First-principles data

orthorhombic CuNbO2(CO3) (Pccn) by r2SCAN+rVV10 => enthalpy of formation -1.87 eV/atom
orthorhombic SrLa intermetallic (Pbcm) by r2SCAN meta-GGA (remark: the magnetic order is undecided) => max. atomic moment 0.11 μB, saturation magnetisation μ_0M_s 0.01 T, absolute spin polarisation at the Fermi level 7 %